We ran transition-state theory on r2SCAN+rVV10 (no better than guessing on published processes) on the initial uptake of MoCl5 after the inhibitor butanal (100 Pa; a layer with a one-molecule gap in each cell wherever it stays) on bare Mo(110) versus amorphous SiO2 with 4.1 OH per nm² (precursor at 10 Pa) (remark: this method missed its lab check on sticking probabilities; first steps on ideal surfaces, not a film's selectivity; one patch of a glass that a learned potential made; the slab has a lower form; this approach missed its lab check on selectivity; uptake on Mo(110) is rough; uptake on SiO2 may be too low) and found that its log10 uptake rate on Mo(110) minus log10 uptake rate on SiO2 at 250 °C is 1.0 and its log10 uptake rate on Mo(110) minus log10 uptake rate on SiO2 at 400 °C is 1.8.